{"compound": "AsB5N2P2", "space_group": "I-4m2", "system": "boron-site silicon (SiB) (next to 2 N), 1 in 25", "method": "DFT-r2SCAN", "calculated energy of the lowest unoccupied state relative to the highest occupied state [eV]": 0.000}
{"compound": "Mg3Y2", "space_group": "P4/mmm", "system": "neutral Y vacancy (8-fold site), 40-atom cell, Y-rich", "method": "r²SCAN+SOC", "remark": "doubtful: it includes the strain energy of another functional's geometry", "formation energy [eV]": 1.9}
{"compound": "HfN4Ti4(001) slab", "space_group": "I4/m", "system": "4.2 Å film", "method": "rev-vdW-DF2", "work function [eV]": 3.0}
{"compound": "AlFe2(110) slab", "space_group": "I4_1/amd", "system": "3.8 Å film", "method": "DFT-HSE06", "remark": "doubtful: it includes the strain energy of another functional's geometry", "specific surface energy [J m-2]": 2.0}